Computed values

Mg₂PbHgTe₄ (P3m1) by r2SCAN+rVV10 -> formation energy -0.58 eV/atom
TaCoRh₂ (P4/mmm) by MACE-MPA-0 (machine-learned potential) -> formation energy -0.46 eV/atom